Co3NiSiPb (space group P3m1) / LDA / net magnetic moment μ: 0.14 μB per atom
YAu4In (space group F-43m, #216) / LDA / crystallographic density Dx: 14.26 g/cm³ / average distance from each atom to its closest neighbor: 2.889 angstrom / length of lattice vector a: 7.730 angstrom / average nearest-neighbor distance at the 6-coordinate Au site: 2.733 angstrom
In3GaSe4 (space group P3m1), +2% uniaxial strain along [1-100] / PBE0@PBE / computed lowest direct band-gap energy E_dir: 1.451 eV
Hf2ZrTiO8 (space group C2/m, #12), -2.25% biaxial strain in the (001) plane / PBE / volume: 12.0 Å^3/atom
Rb5LiS6 (space group Amm2, #38) / PBE / volume: 34.9 Å^3/atom
lutetium hafnate pyrochlore / r2SCAN / formation energy per atom: -3.77 eV per atom
BaSrPb2O6 (space group P4/mmm, #123) / PBE (remark: doubtful) / DOS near EF (about ±0.2 eV): 0.145 states/eV per atom
CdSnAs2 (space group P-4m2) / PBEsol / polycrystalline shear modulus in the Voigt-Reuss-Hill approximation: 21.68 GPa / modulus of elasticity (Hill average): 57.49 GPa / energy per atom referenced to the I-42d structure: 23.23 meV atom⁻¹ / polycrystalline Poisson's ratio ν (Hill average): 0.326 / vL (polycrystal): 3.855 km s⁻¹ / transverse sound velocity vt of the polycrystalline aggregate: 1.960 km s⁻¹ [experimental value: CdSnAs2 (I-42d): Young's modulus 75.3 GPa, transverse speed of sound 2.06 km/s]
tungsten mononitride (WN) (space group P63/mmc, #194), -4.5% biaxial strain in the (0001) plane / LDA / DOS near EF (about ±0.2 eV): 0.371 states/eV per atom
Cd4STe2Se (space group Pmm2, #25) / LDA / formation energy per atom: -0.46 eV per atom
RhCu3 (space group Cmme, #67) / WC / computed band-gap energy: 0.00 eV
SnPb7 (space group Pmm2, #25) / LDA / formation energy per atom: 0.19 eV per atom